| Compound | Symmetry | Method | Result | expt. |
|---|---|---|---|---|
| In1 La5 Mg4 | No. 123 | r²SCAN | log moment slope with log volume 4.89; hydrostatic bulk modulus 35.8 GPa | - |
| MnPaCl6 | P-31m | r2SCAN+U+rVV10 | site moments (Mn) 4.48 μB; site moments (Pa) -0.89 μB; site moments (Cl) 0.04 μB | - |
| In5 Ir2 La1 | No. 71 | r²SCAN | interband ε2 (3 eV) 14; interband ε2 (5 eV) 9.3 | - |
| Co1 Fe5 Si2 | No. 115 | r²SCAN | formation energy -0.26 eV per atom | - |
| Eu1 H2 Mn1 N1 | No. 123 | r²SCAN | states at the Fermi level 0.44 per eV per atom | - |
| Cr1 Mo2 W1 | No. 123 | r²SCAN | plasma frequency 5.65 eV; rms Fermi velocity 6.21 ×10⁵ m/s; resistivity times mean free path 10.3 ×10⁻¹⁶ Ω m²; lowest plasma frequency 5.43 eV; highest plasma frequency 5.76 eV; resistivity times mean free path along best axis 10.1 ×10⁻¹⁶ Ω m² | - |
| Nd1 O7 Rb1 Ta2 | No. 123 | r²SCAN | nearest neighbours (Ta–O) 1.79 Å; nearest neighbours (Nd–O) 2.65 Å; nearest neighbours (Rb–O) 3.14 Å | - |
| ZnGaAsS | R3m | r²SCAN | shear modulus 42.0 GPa; Young's modulus 106 GPa; Poisson ratio 0.26; density 4.72 g/cm³; hydrostatic bulk modulus 73.8 GPa; universal anisotropy index 0.61 | - |
| C₁₆H₁₀F₄O₂S₂ | No. 15 | r2SCAN+rVV10 | mean Bader basin volume (C) 9.1 Å³; mean Bader basin volume (H) 6.0 Å³; mean Bader basin volume (O) 18.8 Å³; mean Bader basin volume (S) 25.6 Å³; mean Bader basin volume (F) 15.8 Å³ | - |
| Ge2 Hf1 Ta1 V2 | No. 99 | r²SCAN | bulk modulus 169 GPa | - |
| C12H16Br2CuN4O4 | P21/c | r2SCAN+rVV10 | electron density of states mass 16 m_e; effective density of conduction states at 300 K 1.7e+21 per cm³; distance to the next conduction band of its spin 0.00 eV; distance to the conduction bottom of the other spin 0.53 eV; hole density of states mass 12 m_e; effective density of valence states at 300 K 1.1e+21 per cm³ | - |
| Ba3P2Se8 | P-3m1 | r2SCAN+rVV10 | mean Bader charge (Ba) 1.50 e; mean Bader charge (P) 0.58 e; mean Bader charge (Se) -0.71 e | - |
| Cd₃(C₄O₄)₂(OH)₂ | No. 12 | r2SCAN+rVV10 | shear modulus 19.5 GPa; Young's modulus 52.1 GPa; Poisson ratio 0.34; density 3.72 g/cm³; hydrostatic bulk modulus 46.5 GPa; universal anisotropy index 2.7 | - |
| Cu2 Ga2 La1 Y1 | No. 164 | r²SCAN | shear modulus 38.1 GPa; Young's modulus 98.7 GPa; Poisson ratio 0.29; density 6.61 g/cm³; hydrostatic bulk modulus 78.4 GPa; universal anisotropy index 0.39 | - |
| Ti5MoSn2 | I4/mmm | r²SCAN | log moment slope with log volume 6.64; hydrostatic bulk modulus 129 GPa | - |
| As5 Au1 La6 | No. 12 | r2SCAN+rVV10 | band centre from the Fermi level (filled shells, As 4s) -10.20 eV; electrons per atom (filled shells, As 4p) 3.8; band centre from the Fermi level (filled shells, As 4p) -2.22 eV | - |
| Cu1 F1 H1 O1 | No. 14 | HSE | sizes of the largest moments within atomic spheres (Cu) 0.79 μB | - |
| Au1 Ca1 In3 | No. 107 | r²SCAN | resistivity times mean free path along worst axis 35.0 ×10⁻¹⁶ Ω m² | - |
| Ti2VSe4 | Cm | HSE | computed band gap 0.87 eV | - |
| Li2(BF4)F | I41/amd | HSE | computed least direct gap 10.18 eV; computed band gap with spin-orbit coupling 10.09 eV | - |
| C10H11Br3N4NiO | P-1 | r2SCAN+rVV10 | hole mass (at 13° from the normal to the ac plane) 5.8 m_e; hole mass (at 13° from a) 8.0 m_e | - |
| Ba1 Fe2 Se3 | No. 26 | r2SCAN+rVV10 shifted to the HSE06 gap | refractive index at long wavelengths 2.76; electronic permittivity 7.64; refractive index at 589 nm 3.86; birefringence at long wavelengths 0.285; birefringence at 589 nm 1.285; onset of direct absorption at 1 per μm 2.03 eV | - |
| C1 F3 O1 Rb1 | No. 14 | r2SCAN+SOC | r2SCAN gap with the coupling 7.17 eV | - |
| Li3CuU2S6 | P-1 | r²SCAN | formation energy -1.50 eV per atom | - |
| Bi3 S6 Sc1 | No. 148 | r2SCAN shifted to the HSE06 gap+SOC | computed onset above band gap 0.07 eV; onset of direct absorption at 10 per μm 2.17 eV; direct absorption at 589 nm 7.0 per μm; efficiency of an ideal solar cell 0.5 μm thick by direct absorption 24.1 % | - |
| NaCl-type NdP | - | r²SCAN | shear modulus 56.4 GPa; Young's modulus 138 GPa; Poisson ratio 0.22; density 5.65 g/cm³; hydrostatic bulk modulus 82.4 GPa; universal anisotropy index 0.54 | density 5.94 g/cm³ (X-ray) |
| Ag4 Sr2 Zn5 | No. 69 | r²SCAN | volume 20.8 Å³ per atom | - |
| Co1 La3 Mg1 | No. 12 | r²SCAN | interband ε2 (3 eV) 10; interband ε2 (5 eV) 3.8 | - |
| Ir2 Sn4 Y3 | No. 12 | r²SCAN | colour CIELAB (L*) 75; colour CIELAB (a*) 0.00; colour CIELAB (b*) 2; colour CIELAB (C*) 2 | - |
| Al8 Ca1 La3 | No. 160 | r²SCAN | nearest neighbours (Al–Al) 2.85 Å; nearest neighbours (La–Al) 3.34 Å; nearest neighbours (Ca–Al) 3.35 Å | - |
| S4 Y6 Zn1 | No. 63 | r²SCAN | absorption of a small sphere in water (400 to 700 nm) 34 μm²/μm³; absorption of a small sphere in water (700 to 1350 nm) 7.3 μm²/μm³ | - |
| In5 Sc1 Y6 | No. 71 | r²SCAN | mean Bader basin volume (Y) 19.4 Å³; mean Bader basin volume (Sc) 20.5 Å³; mean Bader basin volume (In) 37.3 Å³ | - |